DFT results

DFT (LDA) run on ordered In0.75Ga0.25Te0.5Se0.5 (P3m1, no. 156), +0.8% biaxial strain in the (0001) plane finished: ΔE vs. the undeformed cell = 0.908 meV atom⁻¹, avg. in-plane stress (+ = tension) = 0.597 GPa
DFT (PBE) run on RbKSn2O3 (R-3m), +1% biaxial strain in the (0001) plane, other dimensions held finished: ΔE vs. the undeformed cell = 1.346 meV atom⁻¹, avg. in-plane stress (+ = tension) = 0.881 GPa
DFT (PBEsol) run on SrBaRhO4 (I4mm, no. 107), -1.2% biaxial strain in the (001) plane finished: ΔE vs. the undeformed cell = 4.294 meV atom⁻¹, avg. in-plane stress (+ = tension) = -3.924 GPa
PET-OMat-S (machine-learned potential) run on ordered CdHf0.5Ti0.5O3 (R3, no. 146), +2% biaxial strain in the (0001) plane finished: ΔE vs. the undeformed cell = 9.399 meV atom⁻¹, avg. in-plane stress (+ = tension) = 6.023 GPa
GFN1-xTB (tight binding) run on Al2PAs (P3m1), +2% biaxial strain in the (0001) plane, other dimensions held finished: ΔE vs. the undeformed cell = 8.313 meV atom⁻¹, avg. in-plane stress (+ = tension) = 2.909 GPa
MACE-MPA-0+D3(BJ) (machine-learned potential) run on ordered Cd0.5Hg0.5S0.5Te0.25Se0.25 (Pm, no. 6), +0.8% uniaxial strain along [001] finished: ΔE vs. the undeformed cell = 0.188 meV atom⁻¹, uniaxial stress σ (positive in tension) = 0.261 GPa
DFT (LDA) run on SnGeSi2O8 (C2), +3% biaxial strain in the (001) plane, other dimensions held (remark: doubtful: it includes the strain energy of another functional's geometry) finished: ΔE vs. the undeformed cell = 16.62 meV atom⁻¹
DFT (PBE) run on tetragonal SrTiO3 (I4/mcm, no. 140), -3% biaxial strain in the (001) plane finished: ΔE vs. the undeformed cell = 22.51 meV atom⁻¹, avg. in-plane stress (+ = tension) = -9.810 GPa
PBE+D3(BJ) run on ordered Mg0.5Zn0.5O (Pmn21, no. 31), +0.5% biaxial strain in the (001) plane finished: ΔE vs. the undeformed cell = 0.204 meV atom⁻¹, avg. in-plane stress (+ = tension) = 0.465 GPa
PET-OMat-S+D3(BJ) (machine-learned potential) run on Pt3SeS5, sheet, +0.75% biaxial strain in its plane finished: ΔE vs. the undeformed cell = 1.328 meV atom⁻¹, average in-plane stress (tensile positive) = 0.756 N/m
non-SCC DFTB (tight binding) run on stishovite (SiO2), -3.6% uniaxial strain along [110] finished: ΔE vs. the undeformed cell = 21.65 meV atom⁻¹, uniaxial stress σ (positive in tension) = -26.94 GPa
SevenNet-0 (machine-learned potential) run on Cd2ZnSeTe2 (Imm2, no. 44), +3% biaxial strain in the (100) plane, other dimensions held finished: ΔE vs. the undeformed cell = 14.80 meV atom⁻¹, avg. in-plane stress (+ = tension) = 2.343 GPa
GFN1-xTB (tight binding) run on fcc Cu, +2% biaxial strain in the (001) plane, other dimensions held finished: ΔE vs. the undeformed cell = 5.311 meV atom⁻¹, avg. in-plane stress (+ = tension) = 2.758 GPa
DFT (LDA) run on As4S4TeSe (Imm2), -1.5% uniaxial strain along [100] (remark: doubtful: it relaxed to a cell whose proportions differ from the given one's by over 8%) finished: ΔE vs. the undeformed cell = 1.708 meV atom⁻¹, uniaxial stress σ (positive in tension) = -1.582 GPa
SevenNet-l3i5 (machine-learned potential) run on γ-MgH2 (Pbcn), +2% biaxial strain in the (001) plane, other dimensions held finished: ΔE vs. the undeformed cell = 2.587 meV atom⁻¹, avg. in-plane stress (+ = tension) = 2.004 GPa
EAM (force field) run on PdAuAg2 (Pmm2, no. 25), -3% biaxial strain in the (001) plane finished: ΔE vs. the undeformed cell = 17.93 meV atom⁻¹, avg. in-plane stress (+ = tension) = -6.022 GPa
DFT (PBEsol) run on ordered Ta0.5Nb0.5N (P-6, no. 174), +1.5% biaxial strain in the (0001) plane finished: ΔE vs. the undeformed cell = 9.860 meV atom⁻¹, avg. in-plane stress (+ = tension) = 9.691 GPa
PET-OMat-S (machine-learned potential) run on ordered Na0.5Li0.5I3O8 (P-4, no. 81), -1.6% biaxial strain in the (100) plane (remark: doubtful: the cells may differ in a second way, such as a distortion that only some of them made, so their differences needn't come from the stated change) finished: ΔE vs. the undeformed cell = -0.336 meV atom⁻¹, avg. in-plane stress (+ = tension) = -0.574 GPa
PET-OMat-S (machine-learned potential) run on SrEuAl8 (Cmmm, no. 65), -4.5% biaxial strain in the (001) plane finished: ΔE vs. the undeformed cell = 34.34 meV atom⁻¹, avg. in-plane stress (+ = tension) = -5.802 GPa
PET-OMat-S (machine-learned potential) run on InGaPAs (P-4m2), -3.6% biaxial strain in the (110) plane finished: ΔE vs. the undeformed cell = 20.08 meV atom⁻¹, avg. in-plane stress (+ = tension) = -3.731 GPa
SevenNet-l3i5 (machine-learned potential) run on Sc2In3AlN6 (Pm), +1% uniaxial strain along [100] finished: ΔE vs. the undeformed cell = 0.816 meV atom⁻¹, uniaxial stress σ (positive in tension) = 2.158 GPa
PET-OMAD-S+D3(BJ) (machine-learned potential) run on SrLaGaO4 (I4mm, no. 107), -1% uniaxial strain along [110] finished: ΔE vs. the undeformed cell = 0.706 meV atom⁻¹, uniaxial stress σ (positive in tension) = -1.706 GPa
DFT (PBEsol) run on Ba3ZrTi2O9 (P4mm, no. 99), +1.5% biaxial strain in the (001) plane finished: ΔE vs. the undeformed cell = 5.029 meV atom⁻¹, avg. in-plane stress (+ = tension) = 4.460 GPa
PET-OMat-S (machine-learned potential) run on Fe6CoPt (P4/mmm, no. 123), +1.6% biaxial strain in the (100) plane finished: ΔE vs. the undeformed cell = 5.893 meV atom⁻¹, avg. in-plane stress (+ = tension) = 4.629 GPa